First-principles data

amorphous InGaZnO4 cooled from the melt at 270 K/ps, O atom (of a hydroxyl; neighbours Ga at 1.85 Å (which has 4 O), In at 2.21 Å (5 O); H at 0.967 Å; 0.97 Å from the defect) at interstitial H (charge +1; as a hydroxyl; nearest metals Ga at 2.5 Å, In at 2.7 Å, Zn at 3.0 Å, In at 3.2 Å and Ga at 3.6 Å) by r2SCAN with a full core hole (remark: such values missed their lab check; a learned potential made the glass) -> defect-induced shift of the same atom's O K-edge onset 2.55 eV, shift in the center of gravity of the O K-edge absorption relative to the same atom without the defect 1.02 eV
amorphous In-Ga-Zn oxide (In:Ga:Zn = 1:3:2), O atom (neighbours Ga at 1.90 Å (which has 3 O), Ga at 1.91 Å (4 O), Zn at 2.17 Å (5 O), In at 2.19 Å (5 O); 2.96 Å from the defect) at an O vacancy (charge 0; the missing O was bonded to 1 In and 2 Ga; nearest metals Ga at 1.5 Å, Ga at 1.6 Å, In at 2.7 Å, Zn at 3.3 Å and In at 3.5 Å) by r2SCAN with a full core hole (remark: such values missed their lab check; a learned potential made the glass) -> defect-induced shift of the same atom's O K-edge onset -0.39 eV, shift in the center of gravity of the O K-edge absorption relative to the same atom without the defect 0.04 eV
amorphous In-Ga-Zn-O (In:Ga:Zn = 10:1:1), O atom (neighbours In at 2.13 Å (which has 5 O), In at 2.16 Å (5 O), In at 2.28 Å (6 O), In at 2.42 Å (5 O); 2.72 Å from the defect) at an O vacancy (charge 0; the missing O was bonded to 4 In; nearest metals In at 1.9 Å, In at 2.1 Å, In at 2.3 Å, In at 2.3 Å and In at 3.4 Å) by LAK with a full core hole on r2SCAN geometries (remark: such values missed their lab check; a learned potential made the glass) -> defect-induced shift of the same atom's O K-edge onset -0.37 eV, shift in the center of gravity of the O K-edge absorption relative to the same atom without the defect 0.10 eV
amorphous In-Ga-Zn-O (In:Ga:Zn = 1:2:1), O atom (of a hydroxyl; neighbours Ga at 2.07 Å (which has 5 O), In at 2.23 Å (6 O), In at 2.25 Å (5 O); H at 0.978 Å; 0.98 Å from the defect) at interstitial H (charge +1; as a hydroxyl; nearest metals Ga at 2.5 Å, In at 2.7 Å, Zn at 2.7 Å, In at 2.9 Å and Ga at 2.9 Å) by r2SCAN with a full core hole (remark: such values missed their lab check; a learned potential made the glass) -> defect-induced shift of the same atom's O K-edge onset 2.01 eV, shift in the center of gravity of the O K-edge absorption relative to the same atom without the defect 0.87 eV
amorphous In-Ga-Zn oxide (In:Ga:Zn = 1:1:2), O atom (of a hydroxyl; neighbours Zn at 1.93 Å (which has 4 O), Zn at 2.05 Å (5 O), Zn at 2.06 Å (4 O); H at 0.984 Å; 0.98 Å from the defect) at interstitial H (charge +1; as a hydroxyl; nearest metals Zn at 2.3 Å, Zn at 2.6 Å, Zn at 2.6 Å, In at 2.7 Å and In at 2.8 Å) by r2SCAN with half a core hole (remark: such values missed their lab check; a learned potential made the glass) -> defect-induced shift of the same atom's O K-edge onset 2.08 eV, shift in the center of gravity of the O K-edge absorption relative to the same atom without the defect 1.44 eV
amorphous In-Ga-Zn-O (In:Ga:Zn = 4:2:3), O atom (neighbours Ga at 1.79 Å (which has 4 O), Zn at 2.03 Å (4 O), In at 2.06 Å (5 O); 2.32 Å from the defect) at an O vacancy (charge +2; the missing O was bonded to 2 In, 1 Ga and 1 Zn; nearest metals Ga at 2.1 Å, In at 2.4 Å, In at 2.5 Å, Zn at 2.7 Å and In at 3.0 Å) by r2SCAN with half a core hole (remark: such values missed their lab check; a learned potential made the glass) -> defect-induced shift of the same atom's O K-edge onset 0.44 eV, shift in the center of gravity of the O K-edge absorption relative to the same atom without the defect -0.23 eV
amorphous In-Ga-Zn-O (In:Ga:Zn = 1:1:4), O atom (of a hydroxyl; neighbours Zn at 2.16 Å (which has 5 O), In at 2.20 Å (6 O), In at 2.26 Å (6 O); H at 0.977 Å; 0.98 Å from the defect) at interstitial H (charge +1; as a hydroxyl; nearest metals Zn at 2.5 Å, Zn at 2.5 Å, In at 2.6 Å, Zn at 2.7 Å and In at 2.7 Å) by r2SCAN with a full core hole (remark: such values missed their lab check; a learned potential made the glass; includes a lasting rearrangement of the glass) -> defect-induced shift of the same atom's O K-edge onset 1.79 eV, shift in the center of gravity of the O K-edge absorption relative to the same atom without the defect 1.04 eV
amorphous In2O3, O atom (neighbours In at 2.09 Å (which has 6 O), In at 2.09 Å (5 O), In at 2.23 Å (5 O); 3.59 Å from the defect) at an O vacancy (charge +2; the missing O was bonded to 3 In; nearest metals In at 2.5 Å, In at 2.9 Å, In at 3.2 Å, In at 3.6 Å and In at 3.8 Å) by r2SCAN with a full core hole (remark: such values missed their lab check; a learned potential made the glass; includes a lasting rearrangement of the glass) -> defect-induced shift of the same atom's O K-edge onset 0.04 eV, shift in the center of gravity of the O K-edge absorption relative to the same atom without the defect 0.10 eV
amorphous In-Ga-Zn-O (In:Ga:Zn = 3:1:2), O atom (neighbours Zn at 1.92 Å (which has 4 O), Zn at 2.08 Å (4 O), In at 2.17 Å (6 O), In at 2.24 Å (5 O); 1.94 Å from the defect) at an O vacancy (charge +2; the missing O was bonded to 2 In and 1 Zn; nearest metals Zn at 2.0 Å, In at 2.3 Å, In at 2.6 Å, Ga at 3.2 Å and Zn at 3.3 Å) by LAK with a full core hole on r2SCAN geometries (remark: such values missed their lab check; a learned potential made the glass) -> defect-induced shift of the same atom's O K-edge onset 0.49 eV, shift in the center of gravity of the O K-edge absorption relative to the same atom without the defect -0.15 eV
amorphous In-Ga-Zn-O (In:Ga:Zn = 5:1:3), O atom (neighbours Ga at 1.82 Å (which has 4 O), Ga at 1.87 Å (3 O), Zn at 2.04 Å (5 O); 3.13 Å from the defect) at an O vacancy (charge 0; the missing O was bonded to 1 Ga and 2 Zn; nearest metals Ga at 1.6 Å, Zn at 1.7 Å, Zn at 1.8 Å, In at 3.0 Å and Ga at 3.4 Å) by r2SCAN with half a core hole (remark: such values missed their lab check; a learned potential made the glass) -> defect-induced shift of the same atom's O K-edge onset -1.55 eV, shift in the center of gravity of the O K-edge absorption relative to the same atom without the defect 0.07 eV
a-InGaO (In:Ga = 1:1), O atom (neighbours Ga at 1.87 Å (which has 4 O), In at 2.15 Å (6 O), In at 2.19 Å (6 O); 3.26 Å from the defect) at an O vacancy (charge +2; the missing O was bonded to 1 In and 2 Ga; nearest metals Ga at 1.8 Å, In at 2.3 Å, Ga at 2.7 Å, Ga at 2.8 Å and In at 3.2 Å) by r2SCAN with half a core hole (remark: such values missed their lab check; a learned potential made the glass; includes a lasting rearrangement of the glass) -> defect-induced shift of the same atom's O K-edge onset -1.05 eV, shift in the center of gravity of the O K-edge absorption relative to the same atom without the defect 0.22 eV
amorphous In-Ga-Zn oxide (In:Ga:Zn = 1:3:6), O atom (of a hydroxyl; neighbours Zn at 2.03 Å (which has 4 O), Zn at 2.11 Å (5 O), In at 2.28 Å (5 O); H at 1.002 Å; 1.0 Å from the defect) at interstitial H (charge +1; as a hydroxyl; nearest metals Zn at 2.4 Å, Zn at 2.5 Å, Zn at 2.7 Å, Ga at 2.9 Å and In at 2.9 Å) by r2SCAN with a full core hole (remark: such values missed their lab check; a learned potential made the glass) -> defect-induced shift of the same atom's O K-edge onset 2.14 eV, shift in the center of gravity of the O K-edge absorption relative to the same atom without the defect 0.97 eV
amorphous In-Ga-Zn-O (In:Ga:Zn = 5:1:6), O atom (neighbours Ga at 1.86 Å (which has 4 O), Zn at 1.96 Å (4 O), In at 2.15 Å (5 O), Zn at 2.29 Å (4 O); 2.83 Å from the defect) at an O vacancy (charge +2; the missing O was bonded to 1 In, 1 Ga and 2 Zn; nearest metals In at 2.2 Å, Zn at 2.6 Å, Zn at 2.8 Å, Ga at 2.9 Å and Zn at 3.0 Å) by r2SCAN with a full core hole (remark: such values missed their lab check; a learned potential made the glass; the structure isn't a minimum in HSE06) -> defect-induced shift of the same atom's O K-edge onset -0.75 eV, shift in the center of gravity of the O K-edge absorption relative to the same atom without the defect 0.04 eV
amorphous In-Ga-Zn oxide (In:Ga:Zn = 2:1:1), O atom (neighbours Ga at 1.82 Å (which has 4 O), In at 2.08 Å (5 O), In at 2.23 Å (6 O); 3.39 Å from the defect) at an O vacancy (charge 0; the missing O was bonded to 3 In and 1 Zn; nearest metals Zn at 1.7 Å, In at 1.8 Å, In at 2.2 Å, In at 2.6 Å and Zn at 3.5 Å) by LAK with a full core hole on r2SCAN geometries (remark: such values missed their lab check; a learned potential made the glass) -> defect-induced shift of the same atom's O K-edge onset -0.29 eV, shift in the center of gravity of the O K-edge absorption relative to the same atom without the defect 0.06 eV
a-InGaO (In:Ga = 3:1), O atom (of a hydroxyl; neighbours In at 2.18 Å (which has 6 O), In at 2.21 Å (5 O), In at 2.24 Å (6 O); H at 0.988 Å; 0.99 Å from the defect) at interstitial H (charge +1; as a hydroxyl; nearest metals In at 2.5 Å, In at 2.6 Å, In at 2.8 Å, In at 2.9 Å and In at 2.9 Å) by r2SCAN with a full core hole (remark: such values missed their lab check; a learned potential made the glass) -> defect-induced shift of the same atom's O K-edge onset 2.12 eV, shift in the center of gravity of the O K-edge absorption relative to the same atom without the defect 1.17 eV
amorphous In-Ga-Zn-O (In:Ga:Zn = 3:1:1), O atom (of those within 4 Å) whose 1s level changes most at an O vacancy (charge +2) by r2SCAN with a full core hole (remark: such values missed their lab check; a learned potential made the glass; some sites aren't minima in HSE06; some sites include a lasting rearrangement of the glass) -> mean change in the oxygen K-edge X-ray absorption onset energy of the same atom on introducing the defect (16 sites) -0.12 eV, O K-edge absorption onset shift relative to the same atom without the defect, minimum over 16 sites -0.75 eV, ΔE_onset (O K-edge XAS, same atom with defect minus without, max over 16 sites) 0.32 eV, spread (1 s.d.) of the X-ray absorption onset shift at the oxygen K edge among 16 sites 0.32 eV, chemical shift of the O K-edge NEXAFS onset from the same atom's defect-free value, mean across the 3 sites with 2 In and 1 Ga in the first coordination shell 0.00 eV, shift of the onset of the O K-edge absorption (relative to the same atom without the defect, mean over the 3 sites where it's bonded to 3 In) -0.16 eV
amorphous In-Ga-Zn-O (In:Ga:Zn = 4:1:1), O atom (neighbours Zn at 1.94 Å (which has 5 O), In at 2.04 Å (6 O), In at 2.05 Å (5 O); 3.16 Å from the defect) at an O vacancy (charge 0; the missing O was bonded to 3 In and 1 Zn; nearest metals In at 1.9 Å, In at 2.0 Å, In at 2.4 Å, Zn at 2.7 Å and Ga at 3.6 Å) by LAK with a full core hole on r2SCAN geometries (remark: such values missed their lab check; a learned potential made the glass; it may ionize in a larger cell) -> defect-induced shift of the same atom's O K-edge onset -0.17 eV, shift in the center of gravity of the O K-edge absorption relative to the same atom without the defect -0.16 eV